How well do first-principles methods describe anti-CdI2-type Ag2F?

Density: calculated: SCAN 8.86 g/cm³; PBEsol 9.041 g/cm³; rev-vdW-DF2 8.71 g/cm³; PBE 8.379 g/cm³; HSE06 8.47 g/cm³; r2SCAN+rVV10 8.96 g/cm³; r2SCAN+D4 8.89 g/cm³; r2SCAN 8.77 g/cm³ | expt.: 8.6 g/cm³ (hexagonal)
Lattice constant a: calculated: PBEsol 2.944 Å; r2SCAN 2.995 Å; PBE 3.045 Å | expt.: 2.99 Å (CdI2 type (C6))
Band gap: calculated: SCAN 0.00 eV; PW91 0.00 eV; PBE 0.00 eV; HSE06 0.00 eV; PBEsol 0.00 eV; r2SCAN+D3(BJ) 0.00 eV; BLYP 0.00 eV; rev-vdW-DF2 0.00 eV; PBE+D3+SOC 0.00 eV; r2SCAN 0.00 eV; revPBE+D3(BJ) 0.00 eV; r2SCAN+SOC 0.00 eV; WC 0.00 eV; LDA 0.00 eV | expt.: 0 eV (hexagonal, a metal, no gap)